DFT results

MgLa2Cu3Al4 (space group P-4m2) by HSE06 -> V/N 20.1 Å³/atom
rhombohedral Mn4GaPb3 (space group R3, No. 146) by PBEsol -> V/N 17.5 Å³/atom